With r2SCAN on r2SCAN+rVV10 geometries, we obtain for a surface O atom (bonded to 2 Ti, and to Hf of the adsorbate; 1.3 Å below the adsorbate-free surface's top heavy atom; one of 2 alike) beside intact adsorbed HfBr4 on hydroxylated anatase TiO2(001), with 4.7 terminal OH per nm² (coverage 0.78 per nm²) (remark: the real surface's full reconstruction is left out) a Bader charge on O in the ground state of -1.19 e and a final-state partial charge on O from Bader analysis, including the charge of the core hole of -0.77 e.
With r2SCAN, we obtain for a scandium-for-lanthanum substitution in hexagonal La<sub>2</sub>O<sub>3</sub> (charge 0, atom: O with 1 Sc at 2.02 Å and 3 La at 2.38 Å, 2.0 Å from the defect) a ground-state Bader charge of O of -1.35 e and a change in O Bader charge relative to the perfect crystal of 0.01 e.
With r2SCAN, we obtain for an extra O atom in amorphous TaC (in one cell, at the most stable site, with nearby atoms Ta 2.02, Ta 2.02, Ta 2.06 Å away) (remark: a most stable site has a host atom moved to another place, and a lower one may have been missed; a learned potential made the glass) an O Bader charge of -1.25 e, an approximate partial volume of O of 3.8 Å³ and a maximum host-atom displacement (C atom) of 5.10 Å.
Calculations on an O atom (bonded to C and Si; one of 2 alike) of intact adsorbed Si(OEt)4 on Mo(110), with half a layer of O in threefold hollows (2×1) (coverage 0.89 per nm²) with r2SCAN on r2SCAN+rVV10 geometries (remark: at best metastable, as a reacted form is lower; the hole is probably overscreened in this small cell) yield a final-state partial charge on O from Bader analysis, including the charge of the core hole of -0.79 e and a Bader electron gain ΔN of the adsorbate in response to core ionization (overestimates the transferred charge) of 0.28.
With r2SCAN on r2SCAN+rVV10 geometries, we obtain for a surface O atom (bonded to H and 2 Al, and to W of the adsorbate; 0.1 Å above the adsorbate-free surface's top heavy atom) beside the adsorbed product of the step O-H* + O-WCl4* → (O)2WCl3* + HCl (earlier: WCl5 binds at O-H and loses Cl as HCl) on α-Al<sub>2</sub>O<sub>3</sub> (0001) (hydroxylated, bridging OH: 15.3 nm⁻²) (coverage 0.73 per nm²) (remark: the product may have lower forms) a Bader charge on O in the ground state of -1.40 e and a final-state partial charge on O from Bader analysis, including the charge of the core hole of -0.92 e.
Calculations on an O atom (bonded to 2 Al at 1.77 to 1.87 Å and 1 W at 2.53 Å; bonded to the added W; 4.6 Å into the amorphous Al2O3 from the electrode's outer plane) at W on Al's site (2.4 Å into the amorphous Al2O3 from the electrode's outer plane) in a stack of amorphous Al<sub>2</sub>O<sub>3</sub> film with W(110) top and bottom electrodes and 6.2 × 10¹⁴ cm⁻² of extra oxygen with r2SCAN (remark: one small model of the interface; the stack has a lower, rebuilt form; includes a wider rearrangement of the stack) yield a Bader charge on O in the ground state of -1.63 e and a change in the atom's electron count on creating its core hole, for bands within about 1 eV of the Fermi level of 0.00.
Calculations on an O atom (in ClMoO2; bonded to Mo, and to Y of the surface) of reacted MoO2Cl2 (split into ClMoO2 (on O and Y) and Cl (on Y)) on fluorinated (111)-oriented bixbyite Y<sub>2</sub>O<sub>3</sub> surface with 3.1 μ-F per nm² (coverage 0.52 per nm²) with r2SCAN on r2SCAN+rVV10 geometries (remark: other products may be lower; less sure, as electrons probably drifted into a level that the hole pulls down) yield a final-state partial charge on O from Bader analysis, including the charge of the core hole of -0.58 e and a Bader electron gain ΔN of the adsorbate in response to core ionization (overestimates the transferred charge) of 0.35.
With r2SCAN on r2SCAN+rVV10 geometries, we obtain for a surface O atom (bonded to 3 Zn; 2.7 Å below the adsorbate-free surface's top heavy atom) beside intact adsorbed acetylacetone (enol) on fluorinated ZnO(10-10) (wurtzite) with F at 11.9 per nm² (coverage 0.75 per nm²) (remark: the surface is metastable, as it has a lower form; at best metastable, as a reacted form is lower; a bond of the surface opens) a Bader charge on O in the ground state of -1.25 e and a final-state partial charge on O from Bader analysis, including the charge of the core hole of -0.77 e.